First-principles data

| Formula | Case | Method | Remark | Result |
|---|---|---|---|---|
| (0001)-oriented crystalline SiO₂ (α-quartz) with 9.7 geminal surface hydroxyls per nm² | C atom (in CH2; bonded to 2 H, and to O and Si of the surface) of reacted CH2 (turned into CH3O (with OH from the slab, on Si)), coverage 0.70 per nm² | HSE06 ΔSCF on r²SCAN+rVV10 geometries | not checked against measurements; other products may be lower | core-level C 1s binding-energy shift (relative to C bonded to 4 H in gaseous CH4) 0.90 eV |
| clean Ru(0001) surface | C atom (bonded to H and 2 C, and to Ru of the surface) of intact adsorbed hexafluoroacetylacetone (enol), coverage 0.99 per nm² | r²SCAN ΔSCF on r²SCAN+rVV10 geometries | not checked against measurements | core-level C 1s binding-energy shift (relative to C bonded to H and 2 C in gaseous Hhfac, after adding the adsorbate-free surface's work function) -2.40 eV; initial-state part of the C 1s shift (relative to C bonded to H and 2 C in gaseous Hhfac, after adding the adsorbate-free surface's work function) 0.69 eV; final-state (screening) part of the C 1s shift (relative to C bonded to H and 2 C in gaseous Hhfac, after adding the adsorbate-free surface's work function) -3.09 eV |
| amorphous HfO₂ with 6.7 OH groups/nm² | C atom (bonded to 2 H and 2 C; 0.3 Å above the adsorbate-free surface's top heavy atom) of intact adsorbed BuSH, coverage 0.84 per nm² | r²SCAN ΔSCF on r²SCAN+rVV10 geometries | not checked against measurements; one small patch, and a learned potential made the glass | core-level C 1s binding-energy shift (relative to C bonded to 2 H and 2 C in gaseous BuSH, 1.52 and 1.53 Å from its heavy neighbours) -0.91 eV; initial-state part of the C 1s shift (relative to C bonded to 2 H and 2 C in gaseous BuSH, 1.52 and 1.53 Å from its heavy neighbours) 0.13 eV; final-state (screening) part of the C 1s shift (relative to C bonded to 2 H and 2 C in gaseous BuSH, 1.52 and 1.53 Å from its heavy neighbours) -1.04 eV |
| clean Mo(110) surface | C atom (in C10H14CuO4; bonded to O and 2 C, and to Mo of the surface; one of 2 alike) of the adsorbed product of the step Cu(acac)2 → Cu(acac)* + acac*, coverage 0.89 per nm² | RPBE ΔSCF on r²SCAN+rVV10 geometries | not checked against measurements; the product may have lower forms | core-level C 1s binding-energy shift (relative to C bonded to 4 H in gaseous CH4, after adding the adsorbate-free surface's work function) -0.47 eV |
| amorphous Al2O3 with 7.2 OH per nm² | C atom (in a molecule with no bond to the surface; bonded to 3 H and Si; C-Si 1.86 Å; one of 2 alike) of intact adsorbed SiMe3Cl, coverage 0.90 per nm² | PBEsol ΔSCF on r²SCAN+rVV10 geometries | not checked against measurements; one small patch, and a learned potential made the glass; the surface is metastable, as it has a lower form; at best metastable, as a reacted form is lower | core-level C 1s binding-energy shift (relative to C bonded to 3 H and Si in gaseous SiMe3Cl) -0.96 eV |
| bare Si(100), with buckled dimers (p(2×2)) | C atom (in C2H5S; bonded to 2 H, C and S) of reacted EtSH (split into C2H5S (on Si) and H (on Si)), coverage 0.85 per nm² | PBEsol ΔSCF on r²SCAN+rVV10 geometries | not checked against measurements; other products may be lower | core-level C 1s binding-energy shift (relative to C bonded to 2 H, C and S in gaseous EtSH) -1.46 eV |
| clean Ir(111) surface | C atom (bonded to 3 H and N; one of 6 alike) of intact adsorbed ZrCp(NMe2)3, coverage 0.98 per nm² | PBEsol ΔSCF on r²SCAN+rVV10 geometries | not checked against measurements; at best metastable, as a reacted form is lower | core-level C 1s binding-energy shift (relative to C bonded to 3 H and N in gaseous ZrCp(NMe2)3, after adding the adsorbate-free surface's work function) -0.04 eV |